Crystal & Symmetry & Case & Theory & Remark & Result \\
\hline
ordered Ga$_{0.75}$Al$_{0.25}$P & P$\bar{4}$3m & Zr$_{\mathrm{Ga}}$ center, atomically ordered alloy & r2SCAN with HSE06 band edges & this method missed its lab check & highest thermodynamically stable charge state 1 e; lowest charge state that is stable -1 e \\
Si2CN4 & Aea2 & interstitial Pd & DD-RSH-CAM & a lower state may be missing; this method missed its lab check & highest thermodynamically stable charge state 2 e \\
cuprite red copper oxide & - & Mn$_{\mathrm{i}}$ center & HSE06 & a lower state may be missing; this method missed its lab check & highest thermodynamically stable charge state 2 e \\
zinc blende boron monoarsenide & - & vanadium-for-B substitution & r2SCAN with HSE06 band edges & a further charge may be stable; this method missed its lab check & highest thermodynamically stable charge state 1 e; lowest charge state that is stable -1 e \\
GaAl7N8 & Cm & Ce on Al's site, an ordered alloy, on the 4b site with 4 N neighbours at a mean 1.89 Å & HSE06 & not checked against measurements & highest thermodynamically stable charge state 1 e; lowest charge state that is stable 0.00 e \\
alpha-As2Te3 & C2/m & K on As's site, on the 4i site with 3 Te neighbours at a mean 2.67 Å & DD-RSH-CAM & a lower state may be missing; a further charge may be stable; this method missed its lab check & highest thermodynamically stable charge state 0.00 e; lowest charge state that is stable -2 e \\
ordered Ga$_{0.5}$Al$_{0.5}$Sb & P$\bar{4}$m2 & Pt$_{\mathrm{Ga}}$ center, atomically ordered alloy & r2SCAN+rVV10 with HSE06 band edges & a lower state may be missing; a further charge may be stable & highest thermodynamically stable charge state 0.00 e \\
MgZnSe2 & P-4m2 & Ta on Zn's site, an ordered alloy & DD-RSH-CAM & - & highest thermodynamically stable charge state 3 e \\
ordered ZnSe$_{0.25}$S$_{0.75}$ & P$\bar{4}$3m & Gd$_{\mathrm{Zn}}$ center, atomically ordered alloy & HSE06 & this method missed its lab check & highest thermodynamically stable charge state 1 e; lowest charge state that is stable 0.00 e \\
ordered AlSb$_{0.5}$As$_{0.5}$ & P$\bar{4}$m2 & Ru$_{\mathrm{i}}$ center, atomically ordered alloy & r2SCAN+rVV10 with HSE06 band edges & a lower state may be missing; a charge may not be stable & highest thermodynamically stable charge state 2 e \\
tetragonal lead(II) titanate & - & Ir$_{\mathrm{Ti}}$ center & DD-RSH-CAM & - & highest thermodynamically stable charge state 2 e \\
HfZrO4 & Cmmm & Pt on Hf's site & HSE06 & - & highest thermodynamically stable charge state 2 e; lowest charge state that is stable -4 e \\